Computed values

Formula  Symmetry  Case  Method  Bulk modulus [GPa]
Mn-Pd-Ni compound Mn<sub>2</sub>Pd<sub>3</sub>Ni<sub>3</sub>  Pmmm  -  GGA-PBEsol  186
AuSbTe2  Amm2  -  PET-MAD-S 1.6 (machine-learned potential)  60
magnesium scandium tin nitride MgSc<sub>2</sub>SnN<sub>4</sub>  Pmm2  -  GGA-PBEsol  152
copper indium germanide Cu<sub>9</sub>In<sub>2</sub>Ge  P4/mmm  -  GGA-PBEsol  138
tantalum tungsten aluminum carbide TaW<sub>2</sub>AlC<sub>2</sub>  P6<sub>3</sub>/mmc  -  PET-OMat-S (machine-learned potential)  230
In2GaBP4  I-42m  -  r²SCAN  88
La-Fe-In compound La<sub>3</sub>FeIn  Pm-3m  -  PET-OMat-S (machine-learned potential)  37
As1 Ga1 O4  C222<sub>1</sub>  -  GGA-PBEsol  16
potassium zinc phosphide KZnP  P-6m2  lattice parameters set to RbZnP values  HSE  30
As4 B1 Ga2 In1  P-4m2  -  MACE-MPA-0 (machine-learned potential)  66
Ga1 In4 P4 Sb1  Imm2  -  MACE-MPA-0 (machine-learned potential)  60
Ir-Pt-Cu compound Ir<sub>2</sub>Pt<sub>2</sub>Cu<sub>3</sub>  C2/m  -  GGA-PBEsol  245